1. GaNiPt2 in P4/mmm: DFT-LDA calculated energy band gap 0.0 eV
2. La2SbTe in R-3m: HSE calculated energy band gap 0.0 eV
3. Ga3NP2 in I-4m2, -3% uniaxial strain along [001]: revPBE0 calculated energy band gap 2.0 eV
4. L21 GaNi2Mn: r²SCAN calculated energy band gap 0.0 eV; vs experiment: GaNi2Mn (phase not stated): band gap 0 eV (metallic, no gap)
5. AgRbS in P4/nmm: r2SCAN0 calculated energy band gap 2.6 eV
6. Al2NP in Pmn21, -1% biaxial strain in the (001) plane: GGA-PBEsol calculated energy band gap 0.1 eV
7. InCdAgSe3 in Cm: DFT-LDA calculated energy band gap 0.0 eV
8. In5P2As2Sb in I-4m2: HISS+SOC calculated energy band gap 0.6 eV
9. HfFeS2 in P-31m: AM05 (remark: not the ground state) calculated energy band gap 0.0 eV
10. AuAlSe2 in I-42d: evGW0@r2SCAN calculated energy band gap 1.2 eV
11. Zn3Rh2PtZr3 in P-62m: GGA-PBEsol calculated energy band gap 0.0 eV
12. InGaP2 in P3m1: rSCAN calculated energy band gap 1.0 eV; vs experiment: InGaP2 (phase not stated): band gap 1.8 eV